Calculated properties

When tetragonal intermetallic Hf2TaWCr8 [P-4m2, #115] is calculated with MACE-MPA-0 (machine-learned potential), the volume is 14.3 Å³/atom.
We ran DFT (PBEsol) on CsI3 [R-3m] and found that its energy of formation is -1.02 eV/atom. Experiment gives CsI3 (orthorhombic, Pnma) a formation enthalpy of -361 kJ/mol.
When trigonal potassium zinc cobalt hydride K2ZnCoH6 [P-3m1, #164] is calculated with rev-vdW-DF2+SOC, the density of states within about 0.2 eV of the Fermi level is 0.274 states/eV per atom, the largest spin moment on one atom is 0.355 μB and the largest orbital moment on one atom, in size is 0.015 μB.
We ran DFT-LDA on orthorhombic potassium manganese fluoride K2MnF4 [Fmmm, #69] (remark: doubtful) and found that its hole mass (harmonic mean over directions) is 6.486 m_e.